{"compound": "clean Ru(0001) vs. amorphous SiO2 with 4.1 OH/nm²", "system": "initial uptake of RuO4 with no inhibitor, precursor at 10 Pa", "method": "transition-state theory on optB88-vdW//r2SCAN+rVV10 (no better than guessing on published processes)", "remark": "r2SCAN+rVV10 missed its lab check on sticking probabilities; first steps on ideal surfaces, not a film's selectivity; one patch of a glass that a learned potential made; the limits are for a further step that takes 1 s or no time; the slab has a lower form; this approach missed its lab check on selectivity; uptake on Ru(0001) may be too high", "lower limit of log10 of the uptake rate on Ru(0001) over that on SiO2 (150 °C)": 10.1, "lower limit of log10 of the uptake rate on Ru(0001) over that on SiO2 (250 °C)": 9.0, "lower limit of log10 of the uptake rate on Ru(0001) over that on SiO2 (350 °C)": 8.2, "upper limit of log10 of the uptake rate on Ru(0001) over that on SiO2 (150 °C)": 22.2, "upper limit of log10 of the uptake rate on Ru(0001) over that on SiO2 (250 °C)": 21.1, "upper limit of log10 of the uptake rate on Ru(0001) over that on SiO2 (350 °C)": 20.3}